Task: estimate the r²SCAN+rVV10 result for P-6m2 WC(10-10) on Cc Cu2SiS3(010).
Answer: shortest distance across 1.80 Å and interface dipole 0.533 eV

Task: estimate the r²SCAN+rVV10 result for Nb(110) (Im-3m) on top of Ta2O5(100) (C2/c).
Answer: shortest distance across 2.07 Å and interface dipole -0.408 eV

Task: estimate the r²SCAN+rVV10 result for ScB2(11-20) (P6/mmm) on top of TlF(100) (Pbcm).
Answer: shortest distance across 1.99 Å and interface dipole 0.698 eV

Task: estimate the r²SCAN+rVV10 result for Pm-3n Mo3Ga(110) on Pbcn AlTaO4(010).
Answer: shortest distance across 2.04 Å and interface dipole 0.654 eV

Task: estimate the r²SCAN+rVV10 result for TiN(100) (Fm-3m) on top of FeSi(100) (P2_13).
Answer: shortest distance across 1.89 Å and interface dipole -1.77 eV

Q: What does r²SCAN+rVV10 give for NbSb2(001) (C2/m) on top of Cu2GeS3(010) (Cc)?
A: The shortest distance across is 2.48 Å and the interface dipole is -1.10 eV.

Q: What does r²SCAN+rVV10 give for P63/mmc Hf(0001) on P63mc CdSe(10-10)?
A: The shortest distance across is 2.68 Å and the interface dipole is -0.537 eV.

Task: estimate the r²SCAN+rVV10 result for Nb(110) (Im-3m) on top of InPO4(112) (Cmcm).
Answer: shortest distance across 2.18 Å and interface dipole -0.393 eV

Task: estimate the r²SCAN+rVV10 result for Cmcm Pd3Te2(010) on Ia-3 La2O3(110).
Answer: shortest distance across 2.14 Å and interface dipole 2.10 eV

Q: What does r²SCAN+rVV10 give for Mg(0001) (P6_3/mmc) on top of CaAl4O7(11-1) (C2/c)?
A: The shortest distance across is 1.97 Å.

Task: estimate the r²SCAN+rVV10 result for AuZn(110) (Pm-3m) on top of InS(100) (Pnnm), coincidence cell 2.
Answer: shortest distance across 2.32 Å and interface dipole -0.647 eV

Q: What does r²SCAN+rVV10 give for TiN(100) (Fm-3m) on top of Ca3PN(100) (Pm-3m)?
A: The shortest distance across is 1.85 Å and the interface dipole is 0.973 eV.

Q: What does r²SCAN+rVV10 give for FePt(001) (P4/mmm) on top of ZnSe(110) (F-43m)?
A: The shortest distance across is 2.41 Å and the interface dipole is 0.126 eV.

Task: estimate the r²SCAN+rVV10 result for P-6m2 WC(10-11) on P-3m1 CaCd2P2(0001).
Answer: shortest distance across 2.59 Å and interface dipole 0.943 eV

Q: What does r²SCAN+rVV10 give for Fm-3m Pd(110) on P21/c Sr2B2O5(001)?
A: The shortest distance across is 2.14 Å and the interface dipole is 2.10 eV.

Task: estimate the r²SCAN+rVV10 result for Hf3Al3C5(0001) (P6_3/mmc) on top of AgGaS2(101) (I-42d).
Answer: shortest distance across 2.24 Å and interface dipole -1.36 eV

Q: What does r²SCAN+rVV10 give for ErSb(100) (Fm-3m) on top of Ge(110) (Fd-3m), coincidence cell 2?
A: The shortest distance across is 2.70 Å and the interface dipole is -0.438 eV.

Q: What does r²SCAN+rVV10 give for In(110) (I4/mmm) on top of InSe(0001) (P-6m2)?
A: The shortest distance across is 3.39 Å and the interface dipole is -0.245 eV.

Task: estimate the r²SCAN+rVV10 result for K(110) (Im-3m) on top of NaHoS2(10-14) (R-3m).
Answer: shortest distance across 3.18 Å and interface dipole -0.354 eV

Q: What does r²SCAN+rVV10 give for Immm Nb3B4(001) on Ibam SiS2(110), fit 2?
A: The shortest distance across is 2.42 Å and the interface dipole is -0.175 eV.

Task: estimate the r²SCAN+rVV10 result for Fm-3m Au(111) on P63/mmc Li3P(10-10).
Answer: shortest distance across 2.40 Å and interface dipole 2.71 eV

Task: estimate the r²SCAN+rVV10 result for Cu3Al(021) (Pmmn) on top of SrIn2P2(0001) (P6_3/mmc).
Answer: shortest distance across 2.56 Å and interface dipole 0.279 eV

Task: estimate the r²SCAN+rVV10 result for RuO2(110) (P4_2/mnm) on top of MgSe2(100) (Pa-3).
Answer: shortest distance across 2.01 Å and interface dipole 0.0219 eV

Q: What does r²SCAN+rVV10 give for NbSb2(20-1) (C2/m) on top of Sb2Te3(0001) (R-3m)?
A: The shortest distance across is 3.19 Å and the interface dipole is 0.258 eV.

Task: estimate the r²SCAN+rVV10 result for Hf(0001) (P6_3/mmc) on top of Sc2O2S(0001) (P6_3/mmc).
Answer: shortest distance across 2.14 Å and interface dipole 1.58 eV

Q: What does r²SCAN+rVV10 give for LaSb(100) (Fm-3m) on top of WSe2(0001) (P6_3/mmc)?
A: The shortest distance across is 3.38 Å and the interface dipole is -0.0728 eV.

Task: estimate the r²SCAN+rVV10 result for Nb2AlC(0001) (P6_3/mmc) on top of ZnO(10-10) (P6_3mc).
Answer: shortest distance across 2.03 Å and interface dipole 0.266 eV

Q: What does r²SCAN+rVV10 give for V2B3(010) (Cmcm) on top of FeAs2(101) (Pnnm)?
A: The shortest distance across is 2.29 Å and the interface dipole is -0.450 eV.

Q: What does r²SCAN+rVV10 give for C(0001) (P6_3/mmc) on top of Mg4Nb2O9(0001) (P-3c1)?
A: The shortest distance across is 2.71 Å and the interface dipole is -0.434 eV.

Q: What does r²SCAN+rVV10 give for MoTe2(001) (P2_1/m) on top of P(010) (Cmce)?
A: The shortest distance across is 3.55 Å and the interface dipole is 0.0170 eV.

Task: estimate the r²SCAN+rVV10 result for PrCd(110) (Pm-3m) on top of AlSb(110) (F-43m).
Answer: shortest distance across 2.79 Å and interface dipole -0.745 eV

Q: What does r²SCAN+rVV10 give for Ca2Sn(001) (Pnma) on top of BN(100) (F-43m)?
A: The shortest distance across is 2.25 Å.